DFT results

Formula & Symmetry & System & Theory & Remark & Result & observed \\
\hline
Hf$_5$Pt$_3$ & I4/mcm, no. 140 & neutral hafnium vacancy (V$_{\mathrm{Hf}}$) (15-fold site), 32-atom simulation cell & mBEEF & - & average DOS within approximately ±0.4 eV of the Fermi level 0.946 states/eV per atom & - \\
L12 MnPt$_3$ & - & - & HSE06 & doubtful & spin polarization near the Fermi level 7.10 % & - \\
HfZr$_2$MoC$_4$ & P$\bar{1}$, no. 2 & germanium at the carbon position (Ge$_{\mathrm{C}}$) (next to 2 Hf, 1 Mo and 3 Zr), substitution level 1/16 & TM & - & average DOS within approximately ±0.4 eV of the Fermi level 0.344 states/eV per atom & - \\
La$_3$AuAl$_3$Si$_2$ & P$\bar{6}$2m, no. 189 & - & MACE-MPA-0 (machine-learned potential) & - & Hill shear modulus 33.52 GPa; aggregate Young's modulus Y (VRH) 88.47 GPa; elastic stiffness coefficient c$_{11}$ 98.71 GPa; elastic stiffness coefficient c$_{12}$ 67.92 GPa; elastic stiffness coefficient c$_{13}$ 62.92 GPa; elastic stiffness coefficient c$_{33}$ 168.6 GPa & - \\
MnP-type PdSi & Pnma, no. 62 & (110) slab, 8.7 Å slab & rev-vdW-DF2 & - & theoretical band gap 0.0 eV & bulk PdSi (B31, Pnma): band gap = 0 eV (a metal, no gap) \\
Y$_4$RhNi & C2/c, no. 15 & (010) slab, 13.1 Å slab & HSE06 & - & work function 2.9 eV & - \\
hexagonal MnCoGe & P63/mmc & Ga substituting for Co, 1 in 12 & GGA-PBEsol & - & average DOS within approximately ±0.4 eV of the Fermi level 0.782 states/eV per atom; spin polarization near the Fermi level -12.96 %; net spin magnetization integrated over the cell 32.23 Bohr magnetons; maximum site-projected spin moment 2.499 Bohr magnetons & - \\
Mn$_4$VFeAl$_2$ & P4/mmm, no. 123 & - & PET-OMat-S (machine-learned potential) & - & average volume per atom 12 Å^3/atom & - \\